Crystal & Case & Theory & Remark & Result \\
\hline
In-Zn-O in the amorphous phase (In:Zn at. ratio 5:1) & O atom (neighbours Zn at 1.93 Å (which has 5 O), In at 2.10 Å (5 O), In at 2.14 Å (6 O)), defect-free quenched configuration #3, spectral broadening 1 eV, measured ZnO peak used as the energy calibration standard & r2SCAN with a full core hole & such values missed their lab check; a learned potential made the glass & leading-edge position of the O K-edge XAS at σ$_{abs}$ = 0.25 Mb 531.11 eV; normalized first moment of the O K-edge XAS spectrum over 528–548 eV 538.61 eV; photon energy of the 1st of 2 absorption maxima at the oxygen K edge 535.7 eV; hν at the 2nd of 2 O K-edge absorption maxima 546.2 eV \\
amorphous In-Ga-Zn-O (In:Ga:Zn = 1:4:1) & O atom (of a hydroxyl; neighbours Ga at 1.91 Å (which has 4 O), Ga at 1.93 Å (5 O); H at 0.983 Å; 0.98 Å from the defect) at interstitial H (charge +1; as a hydroxyl; nearest metals Ga at 2.4 Å, Ga at 2.4 Å, Ga at 2.8 Å, Zn at 2.9 Å and Ga at 3.0 Å), broadening width 1 eV, energies corrected to reproduce the experimental peak in ZnO & LAK with a full core hole on r2SCAN geometries & such values missed their lab check; a learned potential made the glass & leading-edge position of the O K-edge XAS at σ$_{abs}$ = 0.25 Mb 534.49 eV; normalized first moment of the O K-edge XAS spectrum over 528–548 eV 539.64 eV; O K-edge NEXAFS peak energy (sole peak) 537.5 eV \\
amorphous In-Ga-Zn-O (In:Ga:Zn = 2:1:3) & O atom (of a hydroxyl; neighbours Zn at 2.06 Å (which has 4 O), In at 2.08 Å (5 O), Zn at 2.14 Å (5 O); H at 1.037 Å; 1.04 Å from the defect) at interstitial H (charge +1; as a hydroxyl; nearest metals In at 2.4 Å, Zn at 2.4 Å, Zn at 2.5 Å, Zn at 2.6 Å and Zn at 2.7 Å), broadening width 1 eV, energies corrected to reproduce the experimental peak in ZnO & r2SCAN with a full core hole & such values missed their lab check; a learned potential made the glass & leading-edge position of the O K-edge XAS at σ$_{abs}$ = 0.25 Mb 532.82 eV; normalized first moment of the O K-edge XAS spectrum over 528–548 eV 539.48 eV; photon energy of the 1st of 2 absorption maxima at the oxygen K edge 537.9 eV; hν at the 2nd of 2 O K-edge absorption maxima 540.4 eV \\
In-Zn-O in the amorphous phase (In:Zn at. ratio 1:5) & O atom (neighbours Zn at 2.07 Å (which has 4 O), In at 2.11 Å (4 O), In at 2.12 Å (4 O), Zn at 2.23 Å (4 O); 2.32 Å from the defect) at an O vacancy (charge +2; the missing O was bonded to 3 In and 1 Zn; nearest metals In at 2.3 Å, In at 2.4 Å, In at 2.7 Å, Zn at 2.8 Å and Zn at 3.2 Å), broadening width 1 eV, energies corrected to reproduce the experimental peak in ZnO & r2SCAN with half a core hole & such values missed their lab check; a learned potential made the glass & leading-edge position of the O K-edge XAS at σ$_{abs}$ = 0.25 Mb 530.77 eV; normalized first moment of the O K-edge XAS spectrum over 528–548 eV 538.16 eV; photon energy of the 1st of 3 absorption maxima at the oxygen K edge 535.6 eV; hν at the 2nd of 3 O K-edge absorption maxima 537.2 eV; O K-edge XAS peak energy E$_{peak}$ (3rd of 3) 544.2 eV \\
Ga-Zn-O in the amorphous phase (Ga:Zn at. ratio 1:5) & O atom (of a hydroxyl; neighbours Zn at 2.01 Å (which has 4 O), Zn at 2.06 Å (4 O), Zn at 2.10 Å (4 O); H at 0.968 Å; 0.97 Å from the defect) at interstitial H (charge +1; as a hydroxyl; nearest metals Zn at 2.6 Å, Zn at 2.6 Å, Zn at 2.7 Å, Zn at 3.1 Å and Ga at 3.4 Å), broadening width 1 eV, energies corrected to reproduce the experimental peak in ZnO & r2SCAN with half a core hole & such values missed their lab check; a learned potential made the glass; includes a lasting rearrangement of the glass & leading-edge position of the O K-edge XAS at σ$_{abs}$ = 0.25 Mb 533.87 eV; normalized first moment of the O K-edge XAS spectrum over 528–548 eV 540.35 eV; photon energy of the 1st of 3 absorption maxima at the oxygen K edge 536.4 eV; hν at the 2nd of 3 O K-edge absorption maxima 539.8 eV; O K-edge XAS peak energy E$_{peak}$ (3rd of 3) 544.2 eV \\
In-Ga-O in the amorphous phase (In:Ga at. ratio 2:1) & O atom (neighbours Ga at 1.91 Å (which has 6 O), In at 2.06 Å (5 O), In at 2.12 Å (6 O)), defect-free quenched configuration #5, spectral broadening 1 eV, measured ZnO peak used as the energy calibration standard & r2SCAN with a full core hole & such values missed their lab check; a learned potential made the glass & leading-edge position of the O K-edge XAS at σ$_{abs}$ = 0.25 Mb 531.69 eV; normalized first moment of the O K-edge XAS spectrum over 528–548 eV 538.66 eV; photon energy of the 1st of 4 absorption maxima at the oxygen K edge 535.2 eV; hν at the 2nd of 4 O K-edge absorption maxima 536.8 eV; O K-edge XAS peak energy E$_{peak}$ (3rd of 4) 540.0 eV; O K-edge XAS peak position (4th of 4 peaks) 544.9 eV \\
amorphous In-Ga-Zn-O (In:Ga:Zn = 3:1:1) & O atom (neighbours In at 2.10 Å (which has 6 O), Zn at 2.11 Å (4 O), In at 2.12 Å (5 O), In at 2.23 Å (6 O)), defect-free quenched configuration #8, spectral broadening 1 eV, measured ZnO peak used as the energy calibration standard & r2SCAN with a full core hole & such values missed their lab check; a learned potential made the glass & leading-edge position of the O K-edge XAS at σ$_{abs}$ = 0.25 Mb 531.87 eV; normalized first moment of the O K-edge XAS spectrum over 528–548 eV 538.08 eV; photon energy of the 1st of 3 absorption maxima at the oxygen K edge 533.8 eV; hν at the 2nd of 3 O K-edge absorption maxima 537.3 eV; O K-edge XAS peak energy E$_{peak}$ (3rd of 3) 539.0 eV \\
In-Ga-O in the amorphous phase (In:Ga at. ratio 1:5) & O atom (neighbours Ga at 1.83 Å (which has 4 O), Ga at 1.84 Å (4 O), Ga at 1.95 Å (5 O)), defect-free quenched configuration #7, spectral broadening 1 eV, measured ZnO peak used as the energy calibration standard & r2SCAN with half a core hole & such values missed their lab check; a learned potential made the glass & leading-edge position of the O K-edge XAS at σ$_{abs}$ = 0.25 Mb 533.15 eV; normalized first moment of the O K-edge XAS spectrum over 528–548 eV 539.64 eV; photon energy of the 1st of 3 absorption maxima at the oxygen K edge 535.0 eV; hν at the 2nd of 3 O K-edge absorption maxima 539.7 eV; O K-edge XAS peak energy E$_{peak}$ (3rd of 3) 544.5 eV \\
amorphous In-Ga-Zn-O (In:Ga:Zn = 2:1:1) & O atom (neighbours Ga at 1.80 Å (which has 4 O), In at 2.05 Å (6 O), In at 2.16 Å (6 O); 2.2 Å from the defect) at an O vacancy (charge +2; the missing O was bonded to 1 In and 2 Ga; nearest metals Ga at 2.3 Å, In at 2.5 Å, Ga at 2.6 Å, In at 3.1 Å and In at 3.6 Å), broadening width 1 eV, energies corrected to reproduce the experimental peak in ZnO & r2SCAN with a full core hole & such values missed their lab check; a learned potential made the glass & leading-edge position of the O K-edge XAS at σ$_{abs}$ = 0.25 Mb 532.31 eV; normalized first moment of the O K-edge XAS spectrum over 528–548 eV 538.46 eV; photon energy of the 1st of 2 absorption maxima at the oxygen K edge 534.4 eV; hν at the 2nd of 2 O K-edge absorption maxima 545.7 eV \\
In-Zn-O in the amorphous phase (In:Zn at. ratio 2:1) & O atom (neighbours In at 2.13 Å (which has 5 O), In at 2.16 Å (6 O), In at 2.18 Å (6 O)), defect-free quenched configuration #3, spectral broadening 1 eV, measured ZnO peak used as the energy calibration standard & LAK with a full core hole on r2SCAN geometries & such values missed their lab check; a learned potential made the glass & leading-edge position of the O K-edge XAS at σ$_{abs}$ = 0.25 Mb 531.14 eV; normalized first moment of the O K-edge XAS spectrum over 528–548 eV 537.93 eV; photon energy of the 1st of 3 absorption maxima at the oxygen K edge 532.7 eV; hν at the 2nd of 3 O K-edge absorption maxima 536.4 eV; O K-edge XAS peak energy E$_{peak}$ (3rd of 3) 538.1 eV \\
amorphous In-Ga-Zn-O (In:Ga:Zn = 2:3:1) & O atom (neighbours In at 2.08 Å (which has 5 O), In at 2.08 Å (6 O), Zn at 2.15 Å (5 O), In at 2.50 Å (5 O); 3.76 Å from the defect) at an O vacancy (charge 0; the missing O was bonded to 3 In and 1 Ga; nearest metals In at 1.7 Å, In at 2.3 Å, Ga at 2.5 Å, Ga at 2.8 Å and In at 2.8 Å), broadening width 1 eV, energies corrected to reproduce the experimental peak in ZnO & r2SCAN with a full core hole & such values missed their lab check; a learned potential made the glass & leading-edge position of the O K-edge XAS at σ$_{abs}$ = 0.25 Mb 530.73 eV; normalized first moment of the O K-edge XAS spectrum over 528–548 eV 538.14 eV; photon energy of the 1st of 2 absorption maxima at the oxygen K edge 534.0 eV; hν at the 2nd of 2 O K-edge absorption maxima 539.0 eV \\
InGaZnO$_4$ quenched into the amorphous state at 3 K ps⁻¹ & O atom (neighbours Ga at 1.89 Å (which has 5 O), Zn at 2.11 Å (5 O), In at 2.13 Å (6 O), In at 2.25 Å (6 O)), defect-free quenched configuration #8, spectral broadening 1 eV, measured ZnO peak used as the energy calibration standard & r2SCAN with a full core hole & such values missed their lab check; a learned potential made the glass & leading-edge position of the O K-edge XAS at σ$_{abs}$ = 0.25 Mb 532.39 eV; normalized first moment of the O K-edge XAS spectrum over 528–548 eV 538.52 eV; photon energy of the 1st of 2 absorption maxima at the oxygen K edge 534.0 eV; hν at the 2nd of 2 O K-edge absorption maxima 537.8 eV \\